amorphous SiO2 surface bearing 4.1 OH groups per nm², reaction O-H* + MoOCl4 → O-MoOCl3* + HCl at a full inhibitor layer of (dimethylamino)trimethylsilane (bound by SiMe3(NMe2) + H* → SiC3H9* + C2H7N; 2.8 per nm²), 1.45 nm² surface unit cell
functional: HSE06-D3(BJ)//r2SCAN+rVV10
remark: not checked against measurements; one patch of a glass that a learned potential made; the slab has a lower form
energy of the transition state with respect to the separated reactants: 1.79 eV
transition-state energy relative to the adsorbed state: 2.42 eV
inhibitor-induced shift in transition-state energy (inhibited minus uninhibited surface, each at its best site): 2.20 eV
reaction energy with the products still adsorbed, referenced to the separated reactants: 0.51 eV
reaction energy from the separated reactants to the separated products: 0.78 eV

pristine TiN(100), reaction Mo(PhEt)2 → Mo(PhEt)* + PhEt* (Mo(PhEt)2 = bis(ethylbenzene)molybdenum) at a full inhibitor layer of trimethoxy(propyl)silane (bound by Si(nPr)(OMe)3 → SiC5H13O2* + CH3O*; 1.7 per nm²), less one molecule per cell,, 1.78 nm² surface unit cell
functional: optB88-vdW//r2SCAN+rVV10
remark: not checked against measurements; a spectator ligand has slipped on or left its metal; an unconfirmed saddle; its electronic state is in doubt
energy of the transition state with respect to the separated reactants: 0.91 eV
transition-state energy relative to the adsorbed state: 2.08 eV
inhibitor-induced shift in transition-state energy (inhibited minus uninhibited surface, each at its best site): 1.07 eV

amorphous LaAlO3, reaction La-O + H2O → La-OH + H-O of one molecule with one La-O bond, at one 2.48 Å bond picked as typical, with the attacked La bonded to 8 O, and the leaving O to 4 La at angles of 94°, 98° and 147° to the bond
functional: r2SCAN+rVV10
remark: barely checked against measurements; a learned potential made the glass; other bonds change too; probably about 0.2 eV too low, to judge by coupled cluster on molecules; the search is unsure in glasses with a metal; the attacked bond doesn't fully break
ETS (vs. free gas + empty glass): -0.06 eV
reaction barrier measured from the molecule's most stable state beside the bond: 0.20 eV

bare Cu(111), reaction HfCp2Cl2 → Hf(C5H5)2Cl* + Cl* (HfCp2Cl2 = dichlorobis(cyclopentadienyl)hafnium) at a full inhibitor layer of butanethiol (bound by BuSH → C4H9S* + ½ H2; 6.1 per nm²), less one molecule per cell,, 1.48 nm² cell
functional: r2SCAN+rVV10
remark: not checked against measurements; a surface atom is drawn up, over an unknown barrier; an unconfirmed saddle; its electronic state is in doubt; the inhibitors move aside, over an unknown barrier
energy of the transition state with respect to the separated reactants: 1.86 eV
transition-state energy relative to the adsorbed state: 2.50 eV
inhibitor-induced shift in transition-state energy (inhibited minus uninhibited surface, each at its best site): 2.57 eV